First-principles data

An O atom (neighbours Zn at 2.00 Å (which has 5 O), Zn at 2.03 Å (4 O), In at 2.11 Å (5 O), In at 2.19 Å (5 O)) in amorphous In-Ga-Zn-O (In:Ga:Zn = 2:1:1) (quenched sample no. 4, free of defects, convolved with a 1 eV broadening function, energies calibrated on the observed peak of ZnO) was studied in LAK with a full core hole on r²SCAN geometries (remark: such values missed their lab check; a learned potential made the glass), where its O K-edge absorption threshold (taken at a cross-section of 0.25 Mb) equals 531.27 eV, its spectral centroid E_c of the oxygen K-edge absorption in the range 528 to 548 eV equals 538.65 eV, its O K-edge XAS peak position (1st of 4 peaks) equals 533.1 eV, its energy of the 2nd of 4 maxima in the oxygen K-edge X-ray absorption spectrum equals 534.8 eV, its energy of the 3rd of 4 peaks in the O K-edge XAS spectrum equals 539.6 eV and its location of the 4th of 4 maxima in the O K-edge absorption cross-section equals 543.6 eV. Within ωB97X-D3(BJ), gaseous Ni(EtCp)H (name: (ethylcyclopentadienyl)hydridonickel) is found to have a ZPE of 4.002 eV. C on Si's site next to interstitial H in α-quartz SiO2 (space group P3221) (charge 0, spin 1/2, about C1 symmetry, nucleus: O with 1 C at 1.37 Å and 1 Si at 1.65 Å, 1.37 Å from the atom with the most spin) was studied in PBEsol on HSE06 geometries (remark: this charge is never the stable one), where its Fermi contact hyperfine coupling a_iso of ¹⁷O equals -7.82 MHz, its b(¹⁷O) in A∥ = a + 2b equals -16.3 MHz, its C_Q(¹⁷O) equals -8.71 MHz and its local spin population from Voronoi analysis equals 0.092 electrons. Within transition-state theory on r²SCAN+rVV10, the reaction O-H* + Hf(MeCp)2Me(OMe) → O-Hf(MeCp)2Me* + MeOH (Hf(MeCp)2Me(OMe) = methoxo(methyl)bis(methylcyclopentadienyl)hafnium) at a full inhibitor layer of aniline (bound by aniline + OH* → C6H6N* + H2O; 4.2 per nm²) on a-HfO2 (6.7 OH/nm²) (at a gas pressure of 10 Pa, in a 1.19 nm² simulation cell) (remark: not checked against measurements; a surface atom is drawn up, over an unknown barrier; from a constrained structure, not a true saddle; one patch of a glass that a learned potential made; the final products' energy is unknown; with estimated vibrations) is found to have a log10(net TOF / s⁻¹) at 150 °C, without competing reactions of -40.3, a log10(net TOF / s⁻¹) at 250 °C, without competing reactions of -33.4 and a log10(net TOF / s⁻¹) at 350 °C, without competing reactions of -28.7. Within PBEsol + defect scattering theory, CoSi (space group P213) (remark: not checked against measurements; only the initial slope, as a whole at.% may add far less; the functionals differ widely) is found to have a Δρ_0 per at.% excess Co, Co_Si antisite-compensated, dilute limit of 175 μΩ cm. Within r2SCAN, Cu (space group Fm-3m) (under uniaxial tension along [210], all other stress components relaxed) is found to have a tensile stress (true) at 1% extension of 1.18 GPa, a tensile stress (true) at 2.5% extension of 2.90 GPa, a tensile stress (true) at 5% extension of 5.17 GPa, a tensile stress (true) at 6.2% extension of 5.79 GPa, a tensile stress (true) at 7.5% extension of 6.04 GPa and a tensile stress (true) at 8.8% extension of 5.83 GPa. the gas-phase reaction Rh(Me-amd)3 + H2 → RhH(Me-amd)2 + HMe-amd (Me-amd: N,N'-dimethylacetamidinato) was studied in r²SCAN-D4//PBE0-D3(BJ) (remark: not checked against measurements), where its enthalpy change of the reaction at 298 K equals 48.3 kJ mol⁻¹. Within r²SCAN+rVV10 on rescaled rev-vdW-DF2 geometries, substitutional O on one Si site 1.9 Å below the Si-terminated TaSi2(10-12) surface (O displaced from the lattice site after relaxation) (remark: the same calculation in rev-vdW-DF2 missed its lab check on pure metals) is found to have a formation energy of substitutional O on the Si site relative to H2O(g) − H2(g) and Si(s) of 1.48 eV and a ΔE_seg (this site minus the equivalent site at 4.2 Å depth) of -1.22 eV.